{"formula": "PdPtBe4", "sg": "F-43m", "case": "spin-orbit: if heavy", "xc": "Ziman's formula (on r2SCAN's electron-phonon coupling, with PBEsol's spin-orbit correction)", "phonon-limited TCR at 300 K [% per K]": 0.405}